compound & space group & case & theory & remark & result \\
\hline
N on O's site in amorphous In-Ga-Zn oxide (In:Ga:Zn = 1:2:1) & - & at an O site originally bonded to Ga at 1.82 Å, Ga at 1.87 Å, In at 2.08 Å & HSE06 hybrid DFT & a learned potential made the glass; not checked against measurements, and a related check on crystals missed; the RPA puts such levels lower in energy; one site in one model; includes a lasting rearrangement of the glass & transition level below conduction band (+1/-1) 0.97 eV \\
(O$_{2}$)_i in amorphous In–Ga–Zn–O (In:Ga:Zn = 2:1:2) & - & void-adjacent site where it sits as triplet O$_{2}$ in charge state 0, neither O bonded to a metal & HSE06 hybrid DFT & a learned potential made the glass; not checked against measurements, and a related check on crystals missed; one site in one model & transition level below conduction band (-1/-2) 1.03 eV \\
amorphous InGaZnO$_{4}$ containing an O_i defect & - & at a site where it rests at charge 0 as a peroxide ion, with O bonded to In at 2.22 Å, and O bonded to Ga at 1.92 Å, Ga at 2.08 Å, In at 2.39 Å & HISS & a learned potential made the glass; not checked against measurements, and a related check on crystals missed; a single hole may be bound too weakly; one site in one model; a lower form exists; includes a lasting rearrangement of the glass & transition level below conduction band (-1/-2) 1.75 eV; transition level above valence band (-1/-2) 1.80 eV \\
interstitial H in amorphous In-W-O with an In/W atomic ratio of 5/1 & - & site-averaged value & r2SCAN meta-GGA & a learned potential made the glass; not checked against measurements; the RPA puts such levels lower in energy; single trapped electrons weren't searched, and may be lower in hybrids & transition level below conduction band (+1/-1) -0.52 eV; transition level below conduction band (+1/-1, after any downhill hop at each charge) -0.52 eV; transition level below conduction band (+1/-1, counting only the hydride at -1) -0.88 eV \\
O-site vacancy in 1:3 In:Zn amorphous oxide (cation atomic ratio) & - & averaged over 11 sites with 1 In and 3 Zn around the O site & HSE06 hybrid DFT & a learned potential made the glass; not checked against measurements; the RPA puts such levels lower in energy; leaves out sites that trap nothing; some of its traps are shallow in r2SCAN, and may ionise in a larger cell & transition level below conduction band (+2/0) -0.52 eV \\
F_O in amorphous In-Ga-Zn-O (In:Ga:Zn = 3:2:1) & - & site-averaged value & r2SCAN meta-GGA & a learned potential made the glass; not checked against measurements; some of its traps are shallow in r2SCAN, and may ionise in a larger cell & transition level below conduction band (+1/-1) -1.03 eV \\
lead on the nitrogen site in freestanding monolayer h-BN & - & - & HSE06 hybrid DFT & the conduction band edge is a weakly bound state; such values missed their lab check & transition level below conduction band (+2/+1) 7.03 eV; transition level below conduction band (+1/0) 4.03 eV; transition level below conduction band (0/-1) 1.70 eV \\
F_O in amorphous In-Ga-Zn-O (In:Ga:Zn = 5:1:3) & - & O site coordinated by one Ga (1.92 Å), one Zn (2.14 Å) and two In (2.26, 2.28 Å) in the pristine host & r2SCAN meta-GGA & a learned potential made the glass; not checked against measurements; one site in one model; one of its charges may have a lower form; in a larger cell the conduction band may take its electrons & transition level below conduction band (+1/-1) -1.07 eV \\
N-doped amorphous Ga-Zn-O (one N_O, Ga:Zn = 1:1) & - & at an O position whose bonds measured 1.86 and 1.87 Å to Ga and 1.93 Å to Zn before the defect was introduced & HSE06 hybrid DFT & a learned potential made the glass; not checked against measurements, and a related check on crystals missed; the RPA puts such levels lower in energy; one site in one model & transition level below conduction band (+1/-1) 1.69 eV \\
(O$_{2}$)_i in amorphous In–Ga–Zn–O (In:Ga:Zn = 3:1:1) & - & void-adjacent site where it sits as triplet O$_{2}$ in charge state 0, neither O bonded to a metal & r2SCAN meta-GGA & a learned potential made the glass; not checked against measurements, and a related check on crystals missed; one site in one model; includes a lasting rearrangement of the glass & transition level below conduction band (0/-2) 0.34 eV; transition level below conduction band (-1/-2) 0.39 eV \\
N-doped amorphous Ga-Zn-O (one N_O, Ga:Zn = 5:1) & - & site-averaged value & HSE06 hybrid DFT & a learned potential made the glass; not checked against measurements, and a related check on crystals missed; a single hole may be bound too weakly & transition level below conduction band (+1/0) 1.57 eV; transition level below conduction band (0/-1) 1.55 eV; transition level above valence band (+1/0) 1.85 eV; transition level above valence band (0/-1) 1.88 eV \\
tetragonal lead(II) titanate & - & copper dopant on a titanium site & DD-RSH-CAM & less sure for a partly filled d or f shell; this method missed its lab check & transition level below conduction band (-2/-3) 0.48 eV \\
Al$_{7}$BN$_{8}$ & Cm, no. 8 & tantalum dopant on a boron site, ordered phase of the alloy & DD-RSH-CAM & spin-orbit coupling matters here, and is left out; less sure for a partly filled d or f shell; a charge may not be stable; the carriers may be the host's own & transition level below conduction band (-2/-4) 0.02 eV \\
Cl on O's site in amorphous In-Ga-Zn oxide (In:Ga:Zn = 5:1:6) & - & at an O site originally bonded to Ga at 1.82 Å, In at 2.13 Å, In at 2.19 Å & HSE06 hybrid DFT & a learned potential made the glass; not checked against measurements; one site in one model; the ion has left its site, so it's more like an interstitial near a neutral vacancy; includes a lasting rearrangement of the glass & transition level below conduction band (+1/-1) -1.23 eV \\
interstitial H in amorphous In-Al-Zn-O with an In:Al:Zn atomic ratio of 3:1:2 & - & site-averaged value & r2SCAN meta-GGA & a learned potential made the glass; not checked against measurements; the RPA puts such levels lower in energy; some of its traps are shallow in r2SCAN, and may ionise in a larger cell & transition level below conduction band (+1/-1) -0.79 eV; transition level below conduction band (+1/-1, after any downhill hop at each charge) -0.80 eV \\
interstitial H in amorphous In-Ge-O with an In/Ge atomic ratio of 5/1 & - & 155-atom model no. 4 & HSE06 hybrid DFT & a learned potential made the glass; not checked against measurements; the RPA puts such levels lower in energy & transition level below conduction band (+1/-1, between each charge's most stable site, counting only the hydride at -1) -1.09 eV \\